Simulation summary

tetragonal holmium platinum silicide (HoPt2Si2) (P4/nmm)
functional: r²SCAN
holmium 5d occupation number per atom: 2.2
mean energy of the filled holmium 5d states measured from the Fermi level: -3.06 eV
platinum 5d occupation number per atom: 8.9
mean energy of the filled platinum 5d states measured from the Fermi level: -4.68 eV
silicon 3p occupation number per atom: 2.9
mean energy of the filled silicon 3p states measured from the Fermi level: -4.46 eV

Ba2BrF3 (P-3m1)
functional: r²SCAN
m_e* (∥ ab): 0.46 m_e
electron effective mass along the c axis: 0.59 m_e

orthorhombic Ca3 In1 N1 Sb2 (Immm)
functional: r²SCAN+rVV10
G: 30.5 GPa
modulus of elasticity in tension: 77.7 GPa
Poisson ratio: 0.27
volumetric mass density: 4.77 g cm⁻³
K: 57.0 GPa
universal elastic anisotropy index: 1.2

trigonal Sc2Pd4In3 intermetallic (P-3m1)
functional: r²SCAN
mean atomic volume: 18 Å3/atom

orthorhombic strontium copper tantalum sulfide (Sr2CuTaS5) (Cmc21)
functional: r²SCAN
N(E_F) with SOC: 0.09 per eV per atom

BaB2Se4 (Cccm)
functional: r²SCAN+rVV10
average Bader volume of Ba: 27.8 Å3
average Bader volume of B: 6.8 Å3
average Bader volume of Se: 31.8 Å3

YbMgF4 (C2/c)
functional: r²SCAN
CIE L*: 29
a* coordinate in CIELAB color space: 5
CIE 1976 b* coordinate: 2
C*_ab: 5

anatase hafnium oxide
functional: r²SCAN
conduction-band density-of-states effective mass: 0.76 m_e
effective density of states in the conduction band at 300 K: 1.7e+19 cm⁻³
energy separation to the next conduction band: 0.96 eV
hole mass: 1.7 m_e
m_h* (DOS): 3.9 m_e
effective DOS N_v (T = 300 K): 2e+20 cm⁻³

orthorhombic Y6CuZn5 intermetallic (Immm)
functional: r²SCAN
average QTAIM charge of Y: 1.50 e
average QTAIM charge of Cu: -1.60 e
average QTAIM charge of Zn: -1.47 e

orthorhombic Sr2Pt3 intermetallic (Cmce)
functional: r²SCAN
interband contribution to ε_2 at 3 eV: 9.9
interband contribution to ε_2 at 5 eV: 5.5

YPdAl3 (P21/m)
functional: r²SCAN
interband contribution to ε_2 at 3 eV: 14
interband contribution to ε_2 at 5 eV: 7.2

tetragonal Ni3P (trinickel phosphide) (P42/n)
functional: r²SCAN
elastic stiffness constant C16: -0.3 GPa

orthorhombic tantalum tungsten telluride (TaWTe4) (Pmn21)
functional: r²SCAN+rVV10
zz component of the Ta electric-field-gradient tensor in its principal axis system: -10.9 ×10²¹ V/m²
EFG asymmetry parameter η at the Ta site: 0.31
Ta quadrupolar coupling magnitude: 833 MHz
maximum tantalum nuclear quadrupole resonance (NQR) frequency: 177 MHz
zz component of the W electric-field-gradient tensor in its principal axis system: -16.2 ×10²¹ V/m²
EFG asymmetry parameter η at the W site: 0.94

orthorhombic YCu5Ga2 intermetallic (Immm)
functional: r²SCAN
average Bader volume of Y: 15.7 Å3
average Bader volume of Cu: 14.6 Å3
average Bader volume of Ga: 16.2 Å3

orthorhombic uranium iridium germanide (UIrGe2) (Immm)
functional: r²SCAN
E_form: -0.6 eV atom⁻¹

monoclinic Sr3Pt2Ga4 intermetallic (C2/m)
functional: r²SCAN
reflectivity at 450 nm: 48 %
reflectivity at 550 nm: 55 %
reflectivity at 633 nm: 53 %
reflectivity at 650 nm: 53 %